Task: estimate the r2SCAN+rVV10 result for Ga2SbAs (Pmc21, no. 26).
Answer: ρ_calc 5.50 g cm⁻³ and cohesive energy 3.27 eV/atom

Task: estimate the r2SCAN+U+rVV10 result for NaCo2O4 (P21/m, no. 11).
Answer: compression modulus 104 GPa

Q: What does r2SCAN, from the Fermi surface give for ZrCoNi4 (F-43m, no. 216)?
A: The direction-averaged plasma frequency is 3.43 eV.

Q: What does HSE06, as a correction to r2SCAN+rVV10 give for a (001) slab of CuIn4SbF20 (P-1, no. 2)?
A: The ionization potential from the HSE06 hybrid functional is 12.34 eV and the electron affinity χ of the lowest-energy surface calculated with HSE06 is 9.11 eV.

Q: What does HSE give for Cu3PS4 (P-43m, no. 215)?
A: The calculated direct band gap is 1.32 eV.

Q: What does r²SCAN give for MoSi2 (Cccm, no. 66) (spin-paired calculation)?
A: The formation energy from the elements is -0.4 eV/atom.
In the lab, MoSi2 (I4/mmm) shows a formation enthalpy of -131.9 kJ/mol, or -0.4557 eV/atom (298 K).

Q: What does HSE06 with spin-orbit coupling where it matters, averaged at 300 K, over all directions give for MgZn2Be3Te6 (I-42d) (carriers: holes)?
A: The average effective mass of holes with the HSE06 hybrid functional is 0.48 m_e.

Task: estimate the r²SCAN result for YCu4P2 (R-3m, no. 166).
Answer: net magnetization 0.0 μB per atom